{"formula": "NbSi2", "sg": "P6222", "case": "Hf on Nb's site", "xc": "optB86b-vdW on r²SCAN geometries", "remark": "not checked against measurements", "dissolution energy of Hf with elemental bulk Hf and Nb as reference states [eV]": 0.12}
{"formula": "aminated m-HfO₂(001) bearing 3.8 μ-NH₂ and 3.8 μ-OH per nm²", "case": "recoil ejection of Hf(NH2) from the surface, outward-normal kick to the whole Hf(NH₂) group incl. shared ligands, 5 Hf-O and 1 N-Hf bonds to the surface, Hf 2.15 Å below the highest atom, 1.06 nm² cell, 0 K, one trajectory, 14.65 eV recoil, departing fragment = kicked atoms plus ligands that stayed on them, minus any that broke away", "xc": "r²SCAN molecular dynamics", "remark": "may be off, as the trajectory didn't conserve energy well", "m_sph of the departing fragment at t = 14.8 fs [Bohr magnetons]": 0.00, "m_sph of the departing fragment at t = 29.8 fs [Bohr magnetons]": 0.00, "m_sph of the departing fragment at t = 46.3 fs [Bohr magnetons]": 0.00, "m_sph of the departing fragment at t = 65.8 fs [Bohr magnetons]": 0.00, "m_sph of the departing fragment at t = 92.8 fs [Bohr magnetons]": 0.00, "m_sph of the departing fragment at t = 128.8 fs [Bohr magnetons]": 0.00}
{"formula": "Ge (germanium)", "case": "interstitial C atom, at the measured lattice, charge +1, spin 1/2, about C2v symmetry, nucleus: Ge with 1 C at 1.95 Å and 3 Ge at 2.43 to 2.55 Å, 1.95 Å from the atom with the most spin, mean of 2 alike", "xc": "HSE06", "remark": "the isotropic part lacks core polarization", "isotropic ⁷³Ge hyperfine constant [MHz]": 10.4, "uniaxial part (A∥ − A_iso)/2 of the Ge-73 hyperfine tensor [MHz]": 0.48}
{"formula": "non-crystalline In-Zn oxide of metal composition In:Zn = 5:1", "case": "O atom (neighbours In at 2.17 Å (which has 5 O), In at 2.20 Å (5 O), In at 2.29 Å (5 O), In at 2.45 Å (5 O); 2.4 Å from the defect) at an O vacancy (charge +2; the missing O was bonded to 3 In; nearest metals In at 2.5 Å, In at 2.6 Å, In at 2.6 Å, In at 3.4 Å and In at 3.4 Å)", "xc": "r²SCAN with half a core hole", "remark": "such values missed their lab check; a learned potential made the glass", "oxygen K-edge absorption threshold shift ΔE relative to the same atom in the absence of the defect [eV]": 0.03, "E_centroid(with defect) − E_centroid(without defect) for the same atom's O K-edge absorption [eV]": -0.27}
{"formula": "α-cristobalite SiO2(101) with 4.9 single silanols per nm²", "case": "O atom (in C5O5W; bonded to C; 4.8 Å above the adsorbate-free surface's top heavy atom) of the adsorbed product of the step W(CO)6 → W(CO)5* + CO, coverage 0.61 per nm²", "xc": "HSE06 ΔSCF on r²SCAN+rVV10 geometries", "remark": "its lab check passed, but had no case like this; the product may have lower forms", "O 1s BE (vs. E_vac of the adsorbate-free surface, one-point calibration to experiment) [eV]": 537.86, "O 1s binding energy shift relative to the substrate peak [eV]": -0.09}
{"formula": "HfZrO₄ (hafnium zirconate)", "sg": "Pc", "case": "substitutional Al on the Hf site, spin magnetic moments of 1 and 0 μB in charge states 0 and -1, respectively", "xc": "HISS + one-dimensional multiphonon theory with HSE06 coupling", "remark": "the same atoms are lower as another defect; the host also self-traps holes; near or past the s-wave limit, so it only shows fast capture; such values missed their lab check badly, and real capture can be far faster", "σ_p(T = 300 K) for direct multiphonon capture of a hole at a defect of charge -1 [cm²]": 3.5e-13}
{"formula": "a C dangling bond (backed by three Si) with added H near the interface of Al2O3 on 4H-SiC(0001)", "case": "1.0 Å into the 4H-SiC from interface 2, the C face, (000-1), of 4H-SiC against Al2O3", "xc": "r2SCAN", "remark": "one site in one model; a lower structure may be missing; a lower state of another sort isn't counted; the same calculation in HSE06 missed its lab check", "binding energy of H relative to a free H atom (positive if bound), charge state 0 before and after binding [eV]": 4.22, "energy released on capture of an isolated hydrogen atom from vacuum (E_F − E_V = 0 in 4H-SiC) [eV]": 4.22, "BE w.r.t. free H atom (positive = bound, midgap E_F in 4H-SiC) [eV]": 3.94, "binding energy with respect to free atomic hydrogen for a Fermi level at the 4H-SiC conduction-band edge (positive means favourable) [eV]": 2.64}
{"formula": "a Ga vacancy near the interface of HfO2 on GaN(0001)", "case": "6.1 Å into the GaN from interface 1, the Ga face, (0001), of GaN against HfO2, at a site bonded to 4 N", "xc": "r2SCAN", "remark": "one site in one model; one charge is only metastable; the defect moves or rebonds away from this site; the same calculation in HSE06 missed its lab check", "energy of the +4/+3 transition level relative to the valence-band edge of GaN [eV]": -0.19}
{"formula": "amorphous InGaZnO_x (In/Ga/Zn molar ratio 1/3/2)", "case": "O atom (bonded to 2 Ga and 1 Zn; 2.78 Å from the defect) at an O vacancy holding two H (charge +2; as one H on metal and a hydroxyl; the missing O was bonded to 1 Ga and 3 Zn; nearest metals Zn at 1.8 Å, Zn at 1.9 Å, Ga at 2.2 Å, Zn at 2.9 Å and Ga at 3.3 Å)", "xc": "LAK on r²SCAN geometries", "remark": "such values missed their lab check; a learned potential made the glass", "C_Q (e²qQ/h) of ¹⁷O [MHz]": 5.76}
{"formula": "clean Ta(110) surface", "case": "etch step CF4(g) → CF (on 3 Ta) + 3 F (each on 3 Ta) (CF4 breaking its C-F bond), surface unit cell of 1.23 nm²", "xc": "rev-vdW-DF2//r²SCAN+rVV10", "remark": "not checked against measurements", "reaction barrier with respect to the adsorbed reactant [eV]": 0.89, "ΔE_TS (relative to the separated reactants) [eV]": 0.78, "barrier height for the reverse reaction [eV]": 7.58, "overall barrier (largest rise from any state to a later one) [eV]": 0.89}
{"formula": "cubic HfC (hafnium(IV) carbide)", "sg": "Fm3̄m", "case": "vacancy-mediated Ga diffusion, on the Hf sublattice, in a pair with one Hf vacancy", "xc": "r2SCAN", "gallium Bader net charge in the minimum-energy state [e]": 1.12, "magnetic moment of the gallium atom in the minimum-energy configuration [Bohr magnetons]": 0.03, "relaxation volume Ω_rel of the lowest-energy state [Å^3]": 0.3, "shortest Ga-C distance in the lowest-energy state [angstrom]": 2.11}
{"formula": "the reaction CH3CH2I* → CH3CHI* + H* on Ni(111)", "xc": "harmonic transition-state theory on rev-vdW-DF2", "remark": "this method missed its lab check on barriers; the path may rise further; only an estimate, as no saddle converged; a reactant or product has no intact minimum; further bonds break past the saddle", "log10(k_1/s⁻¹), forward step, T = 200 °C": 8.9, "log10(k_1/s⁻¹), forward step, T = 300 °C": 9.4, "log10(k_1/s⁻¹), forward step, T = 400 °C": 9.7, "log10 of the reaction probability per gas-surface collision at 300 °C": 0.0}
{"formula": "the aqueous cleavage of the Si-N bond of Si(OSi(OH)3)(OH)2-NHSiH3 (a cluster model of nitride with silica on it) by H2PO4⁻", "case": "3 further explicit waters, etchant at 1 mol/L, associative path", "xc": "LC-ωPBE-D3(BJ)/SMD//B3LYP-D4", "remark": "this method missed its lab check; the change with temperature is unreliable; ωB97M-V's Si-N barriers are far below those from measured etch rates", "log10 of the per-bond transition state theory rate in s⁻¹ at 80 °C in 1 M etchant": 5.5, "log10 of the per-bond transition state theory rate in s⁻¹ at 160 °C in 1 M etchant": 4.5}
{"formula": "RuH₂(PF₃)₄* → RuH(PF₃)₄* + H* on Al/Ru-terminated RuAl(110)", "xc": "r²SCAN+rVV10//rev-vdW-DF2", "remark": "this method puts whole depositions too far uphill; a pose with a barely broken bond is lower; the slab's lower magnetic state isn't used", "reaction energy relative to isolated adsorbed species, without coadsorbate interactions [eV]": -2.56}
{"formula": "cubic Mo₃Al", "sg": "Pm3̄n", "case": "vacancy-mediated Cr diffusion, on the Mo sublattice, in a pair with one Mo vacancy", "xc": "RPBE on r²SCAN geometries", "remark": "not checked against measurements", "impurity–vacancy binding energy (positive if attractive) [eV]": 0.05}
{"formula": "an N vacancy with added 2 F near the interface of Si3N4 on the polar faces of Al0.25Ga0.75N", "case": "1.4 Å into the Al0.25Ga0.75N from interface 1, the metal face, (0001), of Al0.25Ga0.75N against Si3N4", "xc": "r2SCAN", "remark": "one site in one model; not checked against measurements", "binding energy (positive if bound) relative to 2 separate atoms of interstitial F 6.0 Å into the Al0.25Ga0.75N (Fermi level at the VBM of Al0.25Ga0.75N) [eV]": 8.83, "binding energy (positive if bound) relative to 2 separate atoms of interstitial F 6.0 Å into the Al0.25Ga0.75N (Fermi level at mid-gap of Al0.25Ga0.75N) [eV]": 6.10, "binding energy (positive if bound) relative to 2 separate atoms of interstitial F 6.0 Å into the Al0.25Ga0.75N (Fermi level at the CBM of Al0.25Ga0.75N) [eV]": 3.66}
{"formula": "rutile (titanium(IV) oxide)", "case": "substitutional Au on the Ti site, spin magnetic moments of 0 and 1 μB in charge states -1 and -2, respectively", "xc": "HSE06", "remark": "depends on the cell's size; a lower state was found", "configuration-coordinate difference ΔQ between the q = -1 and q = -2 equilibrium geometries [amu^½ Å]": 1.81, "max. atomic displacement, -1/-2 [angstrom]": 0.15}
{"formula": "amorphous In-Ga-Zn oxide (In:Ga:Zn = 10:1:1)", "case": "In atom (bonded to 5 O; to 6 O without the defect; 2.24 Å from the defect) at an O vacancy with one H 2.7 Å away (charge -1; as H on metal; the missing O was bonded to 3 In; the metals nearest to the vacant site are Ga at 1.6 Å, In at 2.1 Å, In at 2.1 Å, In at 2.2 Å and In at 3.9 Å)", "xc": "r2SCAN", "remark": "such values missed their lab check, which had only other elements; a learned potential made the glass; it may ionize in a larger cell; metals trap two of the electrons, and in HSE06 such forms are almost never as stable as charge +1", "indium-115 quadrupolar coupling C_Q [MHz]": -255, "asymmetry η_Q of the quadrupole coupling tensor": 0.85}
{"formula": "β-Si₃N₄(0001) with respective NH₂ and NH surface densities of 6.0 and 6.0 nm⁻²", "case": "reaction N-AlEt2* + NH3 + NH3 → N-AlEt(NH2)* + C2H6 + NH3 (co-reactant's ligand exchange; following N-H* + AlEt3 → N-AlEt2* + C2H6; the grafted Al is bonded to one N and two NH2 of the surface), 1.50 nm² surface cell", "xc": "HSE06-D3(BJ)//r²SCAN+rVV10", "lowest unoccupied orbital energy of the slab on the vacuum scale after the step, once any gaseous product has left [eV]": -0.88}
{"formula": "AlN (aluminium nitride)", "case": "substitutional Pd on the Al site, charge +1, spin 1, about C3v symmetry, nucleus: N with 3 Al at 1.93 to 1.94 Å and 1 Pd at 2.00 Å, 2.0 Å from the atom with the most spin", "xc": "DD-PBE0 on HSE06 geometries", "isotropic ¹⁴N hfcc [MHz]": 0.62, "¹⁴N anisotropic hyperfine constant b (A∥ = a + 2b) [MHz]": -1.84, "¹⁴N nuclear quadrupole coupling constant [MHz]": 5.03, "∫(ρ↑ − ρ↓) dV over the atom's Voronoi cell [electrons]": -0.008}
{"formula": "amorphous SiOCN (hydrogen content 11 at.%, cell composition Si₄₀O₄₀N₁₈C₁₀H₁₄)", "case": "reaction Si-N + HBr → Si-Br + H-N of one molecule with one Si-N bond, bond with min. E_TS among those tested", "xc": "PBE0-D3(BJ) on r²SCAN+rVV10 geometries", "remark": "barely checked against measurements; the glass is a bond-switching model; probably about 0.2 eV too low, to judge by coupled cluster on molecules; the attacked bond doesn't fully break", "activation energy relative to the molecule's lowest-energy state next to the bond [eV]": 0.50}
{"formula": "initially bare Mo(100), after adsorbing 7.6 Br per nm²", "case": "removal of one surface atom as Mo(g), 0.79 nm² cell", "xc": "RPBE//r²SCAN+rVV10", "remark": "not checked against measurements; an upper bound; r2SCAN+rVV10's magnetism here may be an artefact", "ΔE_rem (minimum over sites found, any ligands supplied by the surface) [eV]": 6.04}
{"formula": "solid C9H18N3O6Sb (SMILES CN(C)C(=O)[O][Sb]([O]C(=O)N(C)C)[O]C(=O)N(C)C)", "case": "molecular crystal, space group P21/c, 4 formula units per primitive cell", "xc": "r²SCAN-D4//rev-vdW-DF2", "remark": "the same calculation in rev-vdW-DF2 missed its lab check on differences between like compounds", "latent heat of sublimation at 298 K [kJ mol⁻¹]": 135.0}
{"formula": "wurtzite GaN", "sg": "P63mc", "case": "B on Ga's site next to interstitial N, charge 0, Cs symmetry, local vibrational mode: the highest of 10, an asymmetric N-N-B stretch", "xc": "RPBE at r²SCAN's lattice", "harmonic frequency ω [cm-1]": 1283}